First-principles data

Crystal, Symmetry, Functional, Remark, Heat of formation [eV atom⁻¹], expt.
Nb3P4, #71, vdW-DF, -, -0.1, -
PdSn, #11, r2SCAN meta-GGA, -, -0.4, -
Sc2MnIr2NiAl2, #115, DFT (PBEsol), -, -0.7, -
Hf5Ga4, P63/mcm, DFT (PBEsol), -, -0.5, -
bromotrifluoromethane, #36, r2SCAN+D3(BJ), -, -1.5, -
Ge6S5, #12, PET-OMat-S (machine-learned potential), -, -0.1, -
Co2V2Se3S3, #6, LAK, doubtful: it includes the strain energy of another functional's geometry, -0.6, -
Rh7Al, #225, PET-MAD-S 1.6 (machine-learned potential), -, -0.3, -
Hf2NbSe3Te3, P3m1, SevenNet-l3i5 (machine-learned potential), doubtful: it includes the strain energy of another functional's geometry, -0.9, -
Zn2GeTe4, #121, DFT (PBEsol), -, -0.2, -
SrAuP, #119, r2SCAN meta-GGA, -, -1.0, -
NbPt2Se3Te3, #8, PET-OMat-S (machine-learned potential), doubtful: it includes the strain energy of another functional's geometry, -0.4, -
Ba4Sb2S, I4/mmm, HSE06 hybrid DFT, -, -1.4, -
C18H14N2O2S2, #14, r2SCAN+D3(BJ), -, -0.1, -
Ba2Ag3Se2P2, #139, DFT (PBEsol), -, -0.6, -
palladium(II) fluoride, #225, PET-MAD-S 1.6 (machine-learned potential), -, -1.0, PdF2 (phase not stated): formation enthalpy -468.6 kJ/mol (298.15 K)